Simulation summary

## Ni3Sn [P63/mmc], Cd incorporated on the Ni sublattice (CdNi), 1 out of 18
r2SCAN results
density of states N(E) averaged over approximately EF ± 0.4 eV: 0.718 states/eV per atom

## Hf5Ge3 [P63/mcm], In incorporated on the Ge sublattice (InGe), 1 out of 12
HSE06 results
density of states N(E) averaged over approximately EF ± 0.4 eV: 0.370 states/eV per atom

## Mo3VS3Te5 [P1], neutral Te vacancy (site 4 of 5), 24-atom cell
r2SCAN results
remark: doubtful: the average over energy may be far from the value at the Fermi level itself, and can even change the other way
density of states N(E) averaged over approximately EF ± 0.4 eV: 0.244 states/eV per atom

## La2Pd4AgGa3 [P-4m2]
mBEEF results
remark: doubtful: the k-mesh, or the interpolation on it, may be too coarse
density of states N(E) averaged over approximately EF ± 0.4 eV: 0.539 states/eV per atom

## Y2CuSe [R-3m], La incorporated on the Y sublattice (LaY), 1 out of 14
HSE06 results
density of states N(E) averaged over approximately EF ± 0.4 eV: 0.591 states/eV per atom

## V2MoCr [P4/mmm], neutral V vacancy, 32-atom cell
r2SCAN results
density of states N(E) averaged over approximately EF ± 0.4 eV: 0.898 states/eV per atom

## Hf5C4N [C2/m]
PBEsol results
density of states N(E) averaged over approximately EF ± 0.4 eV: 0.166 states/eV per atom

## ScIn2S4 [Imma], neutral Sc-on-In antisite defect (ScIn) (4-fold site), 28-atom host supercell
optB86b-vdW results
density of states N(E) averaged over approximately EF ± 0.4 eV: 0.399 states/eV per atom

## Au2Cu2Sn [I4mm], Pt substituting for Au (10-fold site), 1 in 10
HSE06 results
density of states N(E) averaged over approximately EF ± 0.4 eV: 0.253 states/eV per atom

## PtPdNi6 [Pmm2]
r2SCAN results
density of states N(E) averaged over approximately EF ± 0.4 eV: 1.279 states/eV per atom
spin polarization around the Fermi energy: -76.71 %
largest on-site spin moment: 0.856 μ_B

## Fe2Co2Pt [R3m], neutral Fe-on-Pt antisite, 35-atom cell
r2SCAN results
density of states N(E) averaged over approximately EF ± 0.4 eV: 0.703 states/eV per atom
spin polarization around the Fermi energy: -61.36 %
cell spin magnetic moment: 71.97 μ_B
largest on-site spin moment: 3.186 μ_B

## Zr3NbAl2C2 [P3m1]
HSE06 results
density of states N(E) averaged over approximately EF ± 0.4 eV: 0.283 states/eV per atom